First-principles data

crystal	system	functional	remark	ΔE_B(C 1s) relative to the perfect crystal (initial state, mean of 11 atoms 3.1 Å from the defect centre) [eV]
4H-SiC	substitutional B on the C site (B_C), 4H polytype, -1 charge state, C site with 4 Si neighbors at 1.89 Å	r2SCAN meta-GGA	such values missed their lab check	-0.48